Compound	Space group	Case	Method	Result	measured
ZnSn$_2$PbTe$_4$	P4mm, tetragonal	-	HSE06	density of states within about 0.2 eV of the Fermi level 0.097 states/eV per atom	-
CsCl-type UAs	-	-	mTASK	density of states within about 0.2 eV of the Fermi level 0.669 states/eV per atom; mean Fermi velocity 1.672 10⁵ m/s; spin polarisation near the Fermi level 95.93 %; largest spin moment on one atom 2.826 μB	UAs (rock-salt, Fm-3m): ordered moment 1.93 μB (for U, antiferromagnetic phase between 66 and 128 K, neutron diffraction)
MoTi$_2$N$_3$	Immm, orthorhombic	at 6 GPa	AM05	density of states within about 0.2 eV of the Fermi level 0.440 states/eV per atom	-
AgAuNiSn	P3m1	-	HSE06	density of states within about 0.2 eV of the Fermi level 0.242 states/eV per atom; mean Fermi velocity 5.837 10⁵ m/s	-